First-principles data

* polar orthorhombic (Pca21) HfO2 with Gd on 6.25% of the cation sites and compensating vacancies on 1.56% of the O sites, (111) film at +3% biaxial strain, one quasi-random Hf30Gd2O63 cell, single domain, axis 1 the long one and 3 along the polarization as counted from fluorite: PBEsol (remark: not checked against measurements; functionals disagree widely) 33 component of the piezoelectric stress tensor e -2.17 C/m²
* La- and Ta-codoped o-ZrO<sub>2</sub> (Pca2₁), La at 12.5% and Ta at 12.5% of the cation sublattice, fully relaxed (zero stress), one Zr<sub>24</sub>La<sub>4</sub>Ta<sub>4</sub>O<sub>64</sub> SQS realization, single ferroelectric domain, Voigt axes 1 ∥ long lattice vector and 3 ∥ P counted from fluorite: r2SCAN+rVV10 (remark: not checked against measurements; the polar phase is strongly distorted; functionals disagree widely) 33 component of the piezoelectric stress tensor e -2.43 C/m²
* defective WZ Al<sub>0.83</sub>Sc<sub>0.17</sub>N ([V<sub>cation</sub>] = 4.17% of cation sites, [V_N] = 4.17% of N sites, mutually compensating), fully relaxed, single Al<sub>38</sub>Sc<sub>8</sub>N<sub>46</sub> SQS, single domain: PBEsol 33 component of the piezoelectric stress tensor e 2.29 C/m², 31 component of the piezoelectric stress tensor e -0.77 C/m², 15 component of the piezoelectric stress tensor e -0.27 C/m², piezoelectric modulus e<sub>31</sub>,f of a laterally clamped film -2.07 C/m²
* ZrO<sub>2</sub>, polar orthorhombic phase (Pca21), (111) layer strained biaxially by -2%, no domain walls, long axis as 1 and polarization direction as 3, fluorite taken as the nonpolar reference: r2SCAN+rVV10 (remark: not checked against measurements) 33 component of the piezoelectric stress tensor e -2.21 C/m², 31 component of the piezoelectric stress tensor e -1.28 C/m², 32 component of the piezoelectric stress tensor e -2.08 C/m², 15 component of the piezoelectric stress tensor e -0.17 C/m², 24 component of the piezoelectric stress tensor e 0.75 C/m²
* Zn and Ti co-doped wurtzite GaN (16.7% and 16.7% of cation sites, respectively), (0001) monodomain film, in-plane biaxial strain -2%, a single quasi-random Ga<sub>32</sub>Zn<sub>8</sub>Ti<sub>8</sub>N<sub>48</sub> configuration: r2SCAN (remark: not checked against measurements) 33 component of the piezoelectric stress tensor e 0.52 C/m², 31 component of the piezoelectric stress tensor e -0.56 C/m², 15 component of the piezoelectric stress tensor e -0.30 C/m², piezoelectric modulus e<sub>31</sub>,f of a laterally clamped film -0.73 C/m²
* Cd-substituted wurtzite ZnS (25% cation-site substitution), fully relaxed, single Zn<sub>36</sub>Cd<sub>12</sub>S<sub>48</sub> SQS, single domain: r2SCAN (remark: not checked against measurements) 33 component of the piezoelectric stress tensor e 0.26 C/m², 31 component of the piezoelectric stress tensor e -0.18 C/m², 15 component of the piezoelectric stress tensor e -0.14 C/m², piezoelectric modulus e<sub>31</sub>,f of a laterally clamped film -0.27 C/m²
* In- and Nb-codoped o-ZrO<sub>2</sub> (Pca2₁), In at 6.25% and Nb at 6.25% of the cation sublattice, fully relaxed (zero stress), one Zr<sub>28</sub>In<sub>2</sub>Nb<sub>2</sub>O<sub>64</sub> SQS realization, single ferroelectric domain, Voigt axes 1 ∥ long lattice vector and 3 ∥ P counted from fluorite: PBEsol (remark: not checked against measurements) 33 component of the piezoelectric stress tensor e -1.61 C/m², 31 component of the piezoelectric stress tensor e -1.99 C/m², 32 component of the piezoelectric stress tensor e -1.83 C/m², 15 component of the piezoelectric stress tensor e -0.29 C/m², 24 component of the piezoelectric stress tensor e 0.80 C/m²
* Li and Y co-doped wurtzite ZnO (16.7% and 16.7% of cation sites, respectively), fully relaxed, single Zn<sub>32</sub>Li<sub>8</sub>Y<sub>8</sub>O<sub>48</sub> SQS, single domain: HSE06 (remark: not checked against measurements) 33 component of the piezoelectric stress tensor e 1.53 C/m², 31 component of the piezoelectric stress tensor e -0.45 C/m², 15 component of the piezoelectric stress tensor e -0.35 C/m², piezoelectric modulus e<sub>31</sub>,f of a laterally clamped film -1.28 C/m²
* In-substituted wurtzite Al<sub>0.83</sub>Sc<sub>0.17</sub>N (2.08% cation-site substitution), fully relaxed, single Al<sub>39</sub>Sc<sub>8</sub>InN<sub>48</sub> SQS, single domain: r2SCAN (remark: not checked against measurements) 33 component of the piezoelectric stress tensor e 1.83 C/m², 31 component of the piezoelectric stress tensor e -0.65 C/m², 15 component of the piezoelectric stress tensor e -0.29 C/m², piezoelectric modulus e<sub>31</sub>,f of a laterally clamped film -1.41 C/m²
* Y-substituted wurtzite GaN (33.3% cation-site substitution), (0001) monodomain film, in-plane biaxial strain -2%, a single quasi-random Ga<sub>32</sub>Y<sub>16</sub>N<sub>48</sub> configuration: r2SCAN (remark: not checked against measurements) 33 component of the piezoelectric stress tensor e 1.25 C/m², 31 component of the piezoelectric stress tensor e -0.75 C/m², 15 component of the piezoelectric stress tensor e -0.55 C/m², piezoelectric modulus e<sub>31</sub>,f of a laterally clamped film -1.38 C/m²
* wurtzite Ga0.75Sc0.25N with La on 16.7% of the cation sites, stress-free, one quasi-random Ga28Sc12La8N48 cell, single domain: PBEsol (remark: not checked against measurements) 33 component of the piezoelectric stress tensor e 1.74 C/m², 31 component of the piezoelectric stress tensor e -0.59 C/m², 15 component of the piezoelectric stress tensor e -0.46 C/m², piezoelectric modulus e<sub>31</sub>,f of a laterally clamped film -1.55 C/m²
* Al<sub>0.67</sub>Sc<sub>0.33</sub>N (wurtzite, anion-site occupancy: C 2.08%, O 2.08%), fully relaxed, single Al<sub>32</sub>Sc<sub>16</sub>CN<sub>46</sub>O SQS, single domain: r2SCAN (remark: not checked against measurements) 33 component of the piezoelectric stress tensor e 2.43 C/m², 31 component of the piezoelectric stress tensor e -0.71 C/m², 15 component of the piezoelectric stress tensor e -0.23 C/m², piezoelectric modulus e<sub>31</sub>,f of a laterally clamped film -2.18 C/m²